DFT results

silver monochloride, (001)-oriented slab, about 11 Å thick, with Cu for the outermost Ag by PBEsol → mean nearest-neighbour distance 2.450 Å, vertical distance between the top and bottom atoms 8.074 Å, substituent–host NN distance in the slab 2.297 Å
copper germanium selenide in #9, (010)-oriented surface, 5.9 Å film by PBEsol → mean nearest-neighbour distance 2.380 Å, slab thickness d between the centres of the outermost atoms 4.420 Å, shortest interatomic distance 2.364 Å
ZrRuN2 in R-3m, (11-20) surface, 8.3 Å film by PBE → mean nearest-neighbour distance 2.134 Å, slab thickness d between the centres of the outermost atoms 6.538 Å, shortest interatomic distance 2.098 Å
CoCu$_{4}$, (100)-oriented slab, about 7 Å thick ({211} on the underlying cubic axes), with Ag for the outermost Cu by PBEsol → mean nearest-neighbour distance 2.463 Å, vertical distance between the top and bottom atoms 6.975 Å, substituent–host NN distance in the slab 2.599 Å
InAl$_{2}$PAs$_{2}$ in #44, (100)-oriented surface, 6.1 Å film by PBE → mean nearest-neighbour distance 2.463 Å, slab thickness d between the centres of the outermost atoms 4.774 Å, shortest interatomic distance 2.372 Å
NbSiC$_{2}$ in #186, (11$\bar{2}$0)-oriented surface, 8.0 Å film by PBEsol → mean nearest-neighbour distance 1.902 Å, slab thickness d between the centres of the outermost atoms 6.584 Å, shortest interatomic distance 1.811 Å
Fe$_{2}$CoMn in #123, (110)-oriented surface, 5.9 Å film by PBEsol → mean nearest-neighbour distance 2.380 Å, slab thickness d between the centres of the outermost atoms 4.209 Å, shortest interatomic distance 2.349 Å
HfMoN$_{2}$ in #187, (11$\bar{2}$0)-oriented surface, 6.0 Å film by PBE → mean nearest-neighbour distance 2.072 Å, slab thickness d between the centres of the outermost atoms 4.565 Å, shortest interatomic distance 1.998 Å
titanium orthosilicate in #65, (100)-oriented surface, 15.6 Å film by PBEsol → mean nearest-neighbour distance 1.794 Å, slab thickness d between the centres of the outermost atoms 15.05 Å, shortest interatomic distance 1.683 Å
In2Ga2P3As in R3m, (11-20) surface, 6.1 Å film by PBE → mean nearest-neighbour distance 2.438 Å, slab thickness d between the centres of the outermost atoms 4.912 Å, shortest interatomic distance 2.347 Å
BiCuSeO in P4/nmm, (100) surface, 5.8 Å film by LDA → mean nearest-neighbour distance 2.277 Å, slab thickness d between the centres of the outermost atoms 4.245 Å, shortest interatomic distance 2.140 Å
ScVTe$_{10}$ in #38, freestanding sheet, 2 layers by PBE+D3(BJ) → mean nearest-neighbour distance 2.830 Å, vertical distance between the top and bottom atoms 12.37 Å, average interlayer spacing 7.171 Å